{"compound": "diffusion of the Si self-interstitial along the (114)[1-10] symmetric tilt grain boundary in C11b MoSi2", "method": "r²SCAN", "remark": "not checked against measurements", "migration barrier in the easiest direction minus the bulk's, plus the segregation energy [eV]": -3.21}
{"compound": "wurtzite GaN", "system": "F–Fe complex (F(N)–Fe(Ga)), charge-state-specific ground-state geometry", "method": "HSE", "remark": "not checked against measurements", "transition level above valence band (+2/+1) [eV]": 1.06, "pressure coefficient of the transition level's height above the valence band (+2/+1) [meV/GPa]": 2, "pressure coefficient of the transition level's depth below the conduction band (+2/+1) [meV/GPa]": 36}
{"compound": "antiferrodistortive TiSrO3", "system": "Cr-for-Ti substitution (Cr(Ti)), spin state with total moment 1 μB for defect charge +1 and 2 μB for defect charge 0", "method": "HSE", "remark": "the carrier changes its orbital on the way; depends on the cell's size; may include a distortion of the host itself; such barriers missed their lab check, and real ones can be far lower", "classical capture barrier from the configuration-coordinate curves (electron capture at charge +1) [eV]": 0.39, "Marcus capture barrier (electron capture at charge +1) [eV]": 0.35, "Marcus capture barrier (hole capture at charge 0) [eV]": 0.01}
{"compound": "the gas-phase protolysis AlH(CH3)2 + PH3 → AlH(CH3)(PH2) + CH4", "method": "transition-state theory with Eckart tunneling on ωB97M-V//ωB97X-D3(BJ)", "remark": "this method missed its lab check on rates", "log10 of the reaction probability per collision (100 °C, high-pressure limit)": -17.4, "log10 of the reaction probability per collision (200 °C, high-pressure limit)": -14.7, "log10 of the reaction probability per collision (300 °C, high-pressure limit)": -12.8, "log10 of the reaction probability per collision (400 °C, high-pressure limit)": -11.5}
{"compound": "amorphous oxide of In and Ga in the atomic ratio 2:1", "system": "O atom (bonded to 3 In; 2.76 Å from the defect) (the higher in coupling of 2 such) at an O vacancy holding one H (charge +1; as H on metal; the missing O was bonded to 2 In and 1 Ga; nearest metals Ga at 1.9 Å, In at 2.1 Å, In at 2.2 Å, In at 3.4 Å and In at 3.6 Å)", "method": "LAK on r2SCAN geometries", "remark": "such values missed their lab check; a learned potential made the glass", "quadrupole coupling C_Q of ¹⁷O [MHz]": 3.28}
{"compound": "Ga vacancy with added H near the interface of Al2O3 on As-terminated In0.5Ga0.5As(001)", "system": "5.4 Å below the upper Al2O3/As-terminated In0.5Ga0.5As(001) interface (interface 1), in the In0.5Ga0.5As", "method": "HISS", "remark": "one site in one model; a metastable level in HSE06; the same calculation in HSE06 missed its lab check", "transition level above valence band of In0.5Ga0.5As (-1/-2) [eV]": 0.47}
{"compound": "intermetallic RuTi", "space_group": "Pm-3m", "system": "diffusion of interstitial Cl", "method": "RPBE on rescaled r2SCAN geometries", "remark": "not checked against measurements", "migration barrier for diffusion in three dimensions (without zero-point energy) [eV]": 1.13, "migration barrier for diffusion in three dimensions (with zero-point energy from r2SCAN) [eV]": 1.12}
{"compound": "O vacancy next to 2 substitutional N on 2 neighboring O sites, near the interface of amorphous HfO2 on amorphous In2O3", "system": "2.0 Å deep in a-HfO2, measured from interface 1", "method": "HISS", "remark": "one site in one model; a lower state of another sort isn't counted; a lower structure may be missing; the defect moves or rebonds away from this site; a nearby site is lower; an unsure charge correction; not checked against measurements", "passivation reaction energy (negative if exothermic) exchanging atoms with N2 molecules and O2 molecules (Fermi level at mid-gap of amorphous In2O3) [eV]": 4.97}
{"compound": "gaseous Zn2(C6H14O2PSe2)4 (C6H14O2PSe2 has SMILES CC(C)OP(=[Se])([Se-])OC(C)C)", "system": "from the crystal, s.g. C2/c, 2 f.u./primitive cell", "method": "rev-vdW-DF2", "dipole moment [D]": 2.96, "mean Zn-Se bond length [Å]": 2.485}
{"compound": "amorphous oxide of Ga and Zn in the atomic ratio 2:1", "system": "Ga atom (with a share of the trapped electrons; neighbours O at 1.87, 1.89 and 1.92 Å; nearest metal Zn at 2.31 Å; 4.15 Å from the defect) at interstitial H (charge -1; as a hydroxyl; nearest metals Zn at 2.2 Å, Zn at 2.5 Å, Ga at 2.5 Å, Ga at 2.7 Å and Ga at 2.7 Å)", "method": "r²SCAN", "remark": "a learned potential made the glass; the structure isn't a minimum in HSE06; metals trap two of the electrons; includes a lasting rearrangement of the glass", "gain of s electrons in the atom's sphere (relative to the same atom without the defect)": 0.14}
{"compound": "O on Se's site beside O on Se's site across the layer in free-standing monolayer 2H-MoSe2", "method": "rev-vdW-DF2", "remark": "not checked against measurements", "binding energy (positive if they attract) (between neutral defects) [eV]": 0.16}
{"compound": "an extra Ir atom in hydrogenated amorphous silicon carbonitride (SiCN:H) with 21% H", "system": "charge +1, mean over cells", "method": "r²SCAN", "remark": "the glass is a bond-switching model; the guest binds to a flaw of the glass in some cells", "Bader charge of Ir (at the start of migration) [e]": -1.12, "net spin moment (at the start of migration) [μB]": 0.0, "distance from Ir to its nearest atom (at the start of migration) [Å]": 1.58, "strain energy of the glass (at the start of migration) [eV]": 5.93}